DFT results

Crystal  Case  Functional  Remark  Result
Zr(NMe2)4 adsorbed on Si(111), with one CH3 on each top Si atom  coverage 0.87 per nm², intact  rev-vdW-DF2//r2SCAN+rVV10  not checked against measurements  adsorption energy (negative if bound) -0.50 eV
Ti(OMe)4 adsorbed on bare monoclinic ZrO2(-111)  non-dissociative adsorption, θ = 0.75 nm⁻²  ωB97M-V//r2SCAN+rVV10  not checked against measurements; counts from the monomer, though the vapour can be largely dimers  adsorption energy (negative if bound) -3.88 eV
RuCl2(CO)3 adsorbed on Ru/Si-terminated CsCl-type RuSi(110) precovered with 16.5 Ru per nm²  supercell area of 0.97 nm²  rev-vdW-DF2  this method missed its lab check on clean surfaces; the program warned about an electronic state; an adsorbed state may be short-lived; it may split as it lands  adsorption energy E_ads (negative = bound) -6.05 eV; weakening of adsorption relative to the clean surface (positive if weaker) -2.90 eV
SiMe3(NMe2) adsorbed on fluorinated α-Al2O3(0001), with 5.1 terminal F and 5.1 bridging F per nm²  coverage 0.73 per nm², intact  RPBE-D3//r2SCAN+rVV10  not checked against measurements; a bond of the surface opens  adsorption energy (negative if bound) -1.30 eV
RuCp2 adsorbed on AlN(10-10), with one F on each top Al and one H on each top N  non-dissociative adsorption, θ = 1.08 nm⁻²  r2SCAN+rVV10  not checked against measurements  adsorption energy (negative if bound) -0.57 eV
CO2 adsorbed on η2-CuAl(001) terminated by Al and Cu (axes b < c < a)  -  optB88-vdW//rev-vdW-DF2  the same calculation in rev-vdW-DF2 missed its lab check  adsorption energy E_ads (negative = bound) -1.72 eV; formation energy w.r.t. H2O(g) + CH4(g) + H2(g) 0.16 eV
adsorption structure of WCl5 on bare, non-hydroxylated β-Ga2O3(010)  non-dissociative adsorption, θ = 0.73 nm⁻²  HSE06-D3//r2SCAN+rVV10  not checked against measurements; the surface is metastable, as it has a lower form; at best metastable, as a reacted form is lower in r2SCAN+rVV10; a bond of the surface opens  adsorption energy (negative if bound) -4.02 eV
NH2 adsorbed on α-quartz SiO2(0001) with 9.7 F per nm²  coverage 0.70 per nm², intact  HSE06-D3//r2SCAN+rVV10  not checked against measurements  adsorption energy (negative if bound) -0.37 eV